Computed values

crystal & space group & functional & shear modulus (Hill average) [GPa] & Young's modulus (Hill average) [GPa] & Poisson's ratio (Hill average) & longitudinal speed of sound in a polycrystal [km/s] & transverse speed of sound in a polycrystal [km/s] & elastic Debye temperature [K] \\
\hline
Zn$_3$Mg$_4$O$_7$ & C2/m, monoclinic & rigid-ion Morse (force field) & 105.9 & 264.9 & 0.251 & 7.856 & 4.532 & 711.7 \\